{"compound": "t-zirconia", "system": "Ce(Zr)", "method": "r2SCAN meta-GGA", "dNN(Ce–O) at q = +2 [Å]": 2.19, "Δr(Ce) from the lattice site, q = +2 [Å]": 0.04, "dNN(Ce–O) at q = -1 [Å]": 2.30, "Δr(Ce) from the lattice site, q = -1 [Å]": 0.01}
{"compound": "wurtzite ZnO", "space_group": "P63mc", "system": "Ce on Zn's site", "method": "r2SCAN meta-GGA", "dNN(Ce–O) at q = +2 [Å]": 2.12, "Δr(Ce) from the lattice site, q = +2 [Å]": 0.15, "dNN(Ce–O) at q = +1 [Å]": 2.19, "Δr(Ce) from the lattice site, q = +1 [Å]": 0.09}
{"compound": "A-type lanthanum oxide", "system": "Ce(La)", "method": "DD-RSH-CAM", "dNN(Ce–O) at q = +1 [Å]": 2.27, "Δr(Ce) from the lattice site, q = +1 [Å]": 0.01, "dNN(Ce–O) at q = 0 [Å]": 2.34, "Δr(Ce) from the lattice site, q = 0 [Å]": 0.01, "dNN(Ce–O) at q = -1 [Å]": 2.32, "Δr(Ce) from the lattice site, q = -1 [Å]": 0.10}
{"compound": "rocksalt magnesium oxide", "system": "Ce(Mg)", "method": "r2SCAN meta-GGA", "dNN(Ce–O) at q = +2 [Å]": 2.19, "Δr(Ce) from the lattice site, q = +2 [Å]": 0.01, "dNN(Ce–O) at q = +1 [Å]": 2.26, "Δr(Ce) from the lattice site, q = +1 [Å]": 0.00}
{"compound": "hafnium oxide", "space_group": "#29", "system": "Ce(Hf)", "method": "r2SCAN meta-GGA", "dNN(Ce–O) at q = -1 [Å]": 2.21, "Δr(Ce) from the lattice site, q = -1 [Å]": 0.12, "dNN(Ce–O) at q = -2 [Å]": 2.21, "Δr(Ce) from the lattice site, q = -2 [Å]": 0.17}
{"compound": "HfZrO4", "space_group": "P21", "system": "Ce on Zr's site, an ordered alloy", "method": "DD-RSH-CAM", "remark": "this charge state isn't settled", "dNN(Ce–O) at q = +2 [Å]": 2.10, "Δr(Ce) from the lattice site, q = +2 [Å]": 0.17, "dNN(Ce–O) at q = 0 [Å]": 2.11, "Δr(Ce) from the lattice site, q = 0 [Å]": 0.09, "dNN(Ce–O) at q = -1 [Å]": 2.20, "Δr(Ce) from the lattice site, q = -1 [Å]": 0.12}